First-principles data

Task: estimate the HSE06 result for the calcium–copper complex (Ca<sub>Al</sub>–Cu<sub>i</sub>) in α-Al<sub>2</sub>O<sub>3</sub> (minimum-energy configuration at every charge state) (remark: the supercell may bias an open shell's anisotropy; not checked against measurements).
Answer: transition level above the valence band top at a hydrostatic volume change of -1.5% (+1/0) 3.114 eV, transition level above the valence band top at a hydrostatic volume change of +1.5% (+1/0) 3.176 eV, transition level above the valence band top at -2% biaxial strain in the (001) plane (+1/0) 3.274 eV, transition level above the valence band top at +2% biaxial strain in the (001) plane (+1/0) 2.773 eV, transition level above the valence band top at -1% strain under uniaxial stress along [100] in the most favourable orientation (+1/0) 3.180 eV and transition level above the valence band top at +1% strain under uniaxial stress along [100] in the most favourable orientation (+1/0) 3.092 eV

Q: What does PBEsol on HSE06 geometries give for rhenium substituting for hafnium (Re<sub>Hf</sub>) in monoclinic HfO<sub>2</sub> (P2<sub>1</sub>/c, #14) (charge +2, spin 1/2, about C1 symmetry, nucleus: Hf with 7 O at 2.03 to 2.24 Å, 3.43 Å from the atom with the most spin)?
A: The net spin on the atom (in its Voronoi cell) is 0.007 electrons.

Q: What does HSE06 ΔSCF on r²SCAN geometries give for a metal with a share of the trapped electrons at an O vacancy holding one H (charge -1; with two electrons trapped on metals) in amorphous InGaZnO4 (remark: not checked against measurements; a learned potential made the glass; without the cell's charged background, about 0.2 eV higher per unit of positive charge; most sites may ionize in a larger cell; some sites aren't minima in HSE06; some sites include a lasting rearrangement of the glass; most sites are probably less stable than at charge +1)?
A: The core-level In 3d binding-energy shift (relative to its element's mean in the defect-free film, mean over the 8 sites where it's bonded to 5 O) is -0.50 eV.

Task: estimate the r2SCAN result for an O atom (bonded to 3 In and 1 Zn; 2.68 Å from the defect) (the lower in coupling of 2 such) at an O vacancy holding two H (charge 0; as two H on metals; the missing O was bonded to 4 In; nearest metals In at 1.9 Å, In at 2.1 Å, In at 2.4 Å, In at 2.6 Å and In at 3.4 Å) in amorphous oxide of In and Zn in the atomic ratio 2:1 (remark: such values missed their lab check; a learned potential made the glass; the sign means little, as η is near 1).
Answer: quadrupole coupling C_Q of ¹⁷O -2.64 MHz and field-gradient asymmetry η 0.97